Calculated properties

Compound; Space group; Theory; Transport spin polarisation Pt (negative for minority spin) [%]; Minimum plasma frequency over all directions [eV]; Largest plasma energy ħω_p along any direction [eV]; ρλ [10⁻¹⁶ Ω m²]; ρ0λ along the optimal transport axis [10⁻¹⁶ Ω m²]; Resistivity scaling figure of merit ρ0 × λ (worst axis) [10⁻¹⁶ Ω m²]
Mg2Zn3Al; R-3m; DFT-r2SCAN; 0.00; 6.63; 6.79; 11.0; 11.0; 11.0
Ag4Al8Ca; #139; DFT-r2SCAN; 0.00; 4.56; 4.67; 19.4; 18.7; 19.8
CoNb3; #223; DFT-r2SCAN; 0.00; 2.96; 2.96; 18.2; 18.2; 18.2
Pd5SZn; #123; DFT-r2SCAN; 0.00; 2.64; 3.27; 26.2; 23.7; 27.7
Pt3Al; P4/mbm; DFT-r2SCAN; 0.00; 3.36; 4.08; 14.3; 12.8; 18.7
Au4PdSr; #187; DFT-r2SCAN; 0.00; 4.82; 5.31; 17.7; 15.1; 19.4
Ge2PtSr; #71; DFT-r2SCAN; 0.00; 2.29; 4.45; 24.4; 15.6; 42.9
GaHf2N; #194; DFT-r2SCAN; 0.00; 3.77; 4.65; 16.4; 15.3; 19.1